Calculated properties

We ran HSE06 on r2SCAN geometries on an In atom (bonded to 4 O; to 5 O without the defect; 2.39 Å from the defect) at an O vacancy (charge +2; the missing O was bonded to 3 In and 1 Zn; nearest metals In at 2.4 Å, In at 2.6 Å, Zn at 2.8 Å, In at 3.2 Å and Zn at 3.3 Å) in amorphous InGaZnO4 of low density (5.24 g/cm³) (remark: such values missed their lab check, which had only other elements; a learned potential made the glass; includes a lasting rearrangement of the glass) and found that its quadrupole coupling C_Q of ¹¹⁵In is -283 MHz.